Simulation summary

DFT-HSE06 gives tetragonal Y2Rh5P2 in P4/mmm a density of states within about 0.4 eV of the Fermi level of 0.333 states/eV per atom.
DFT-r2SCAN predicts that epsilon-HFeO2 has a largest spin moment on one atom of 4.193 μB. In experiments on HFeO2 (goethite, Pnma), the ordered moment is 3.8 μB (for Fe).